Calculated properties

| formula | symmetry | system | theory | remark | binding energy Eb in the most energetically favorable arrangement identified (positive values indicate attraction) [eV] |
|---|---|---|---|---|---|
| Cu | #225 | Ir_Cu-O_i pair, 108-site supercell | PBEsol on rescaled r²SCAN geometries | not checked against measurements | -0.010 |